formula	space group	system	theory	closest iodine–molybdenum distance, charge state 0 [Å]	off-center displacement of I (charge state 0) [Å]	closest iodine–molybdenum distance, charge state -1 [Å]	off-center displacement of I (charge state -1) [Å]
2H-MoTe2	P63/mmc	I on Te's site	HSE06	2.73	0.05	2.77	0.06